Calculated properties

Heusler MnCo2Si (space group Fm-3m) (-2% biaxial strain in the (111) plane) was studied in r2SCAN meta-GGA, where its N(E) within ~0.2 eV of E_F equals 0.269 states/eV per atom, its ⟨v_F⟩ equals 5.830 10⁵ m/s, its spin polarization near E_F equals 99.51 %, its largest single-site spin moment (m_max) equals 3.110 Bohr magnetons, its energy difference ΔE with respect to the unstrained lattice equals 14.76 meV/atom and its average in-plane stress (σ_xx + σ_yy)/2 (tensile > 0) equals -11.22 GPa. When unstrained MnCo2Si (Heusler, Fm-3m) is measured, the ordered moment is 3.57 μB (for Mn).
Within PET-MAD-S 1.6 (machine-learned potential), Pb2SnSiSb4 (space group I-4) (at 1.5 GPa) is found to have an atomic volume of 27.3 Å3/atom.